Q: What does r2SCAN on HSE06 geometries give for N_O–F_i in α-quartz O2Si in P3221 (charge +1, spin 1/2, about C1 symmetry, nucleus: O with 2 Si at 1.59 to 1.63 Å, 2.64 Å from the atom with the most spin)?
A: The quadrupole coupling eQVzz/h of ¹⁷O is -5.01 MHz and the net spin on the atom (in its Voronoi cell) is 0.015 electrons.

Task: estimate the HSE06 result for interstitial N in alpha-Al2O3 in R-3c (charge 0, spin 1/2, about C1 symmetry, nucleus: O with 4 Al at 1.83 to 2.08 Å, 2.35 Å from the atom with the most spin) (remark: the sign means little, as η is near 1).
Answer: quadrupole coupling eQVzz/h of ¹⁷O -2.19 MHz and field-gradient asymmetry η 0.95

Q: What does r2SCAN on HSE06 geometries give for Li on Zn's site next to a vacancy of O in InGaZnO4 in P2/m (Ga and Zn ordered in rows, charge 0, spin 1/2, on the O site with 3 In and 1 Zn at a mean 2.12 Å, about Cs symmetry, nucleus: O with 1 Ga at 1.98 Å and 3 In at 2.19 to 2.23 Å, 2.19 Å from the atom with the most spin, mean of 2 alike) (remark: this charge is never the stable one)?
A: The quadrupole coupling eQVzz/h of ¹⁷O is -1.71 MHz and the net spin on the atom (in its Voronoi cell) is 0.065 electrons.

Task: estimate the r2SCAN on HSE06 geometries result for W on Hf's site in monoclinic HfO2 in P21/c (charge -1, spin 3/2, about C1 symmetry, nucleus: O with 2 Hf at 2.03 to 2.11 Å and 1 W at 2.11 Å, 2.11 Å from the atom with the most spin).
Answer: quadrupole coupling eQVzz/h of ¹⁷O -2.06 MHz and net spin on the atom (in its Voronoi cell) 0.087 electrons

Task: estimate the r2SCAN on HSE06 geometries result for the point defect C_O in B4 OZn (charge -1, spin 1/2, about C1 symmetry, nucleus: O with 4 Zn at 1.95 to 2.03 Å, 3.24 Å from the atom with the most spin, mean of 2 alike).
Answer: quadrupole coupling eQVzz/h of ¹⁷O 0.36 MHz and net spin on the atom (in its Voronoi cell) 0.024 electrons

Q: What does HSE06 give for the point defect C_O in baddeleyite (O2Zr) (charge +1, spin 1/2, on the O site with 3 Zr at a mean 2.09 Å, about C1 symmetry, nucleus: O with 4 Zr at 2.12 to 2.30 Å, 2.6 Å from the atom with the most spin) (remark: this charge is never the stable one; the sign means little, as η is near 1)?
A: The quadrupole coupling eQVzz/h of ¹⁷O is 1.01 MHz and the field-gradient asymmetry η is 0.98.

Task: estimate the DD-PBE0 on HSE06 geometries result for F_O–V_Ga in monoclinic Ga2O3 (charge 0, spin 1, on the Ga site with 4 O at a mean 1.84 Å and the O site with 3 Ga at a mean 1.91 Å, about C1 symmetry, nucleus: O with 3 Ga at 1.87 to 2.01 Å, 3.18 Å from the atom with the most spin) (remark: the sign means little, as η is near 1).
Answer: quadrupole coupling eQVzz/h of ¹⁷O -5.77 MHz

Task: estimate the r2SCAN on HSE06 geometries result for the point defect V_Si in hafnon (HfO4Si) (charge 0, spin 1, about C1 symmetry, nucleus: O with 1 Si at 1.63 Å and 2 Hf at 2.15 to 2.23 Å, 3.28 Å from the atom with the most spin) (remark: a lower, rearranged state exists; the state is in doubt; the sign means little, as η is near 1).
Answer: quadrupole coupling eQVzz/h of ¹⁷O -2.42 MHz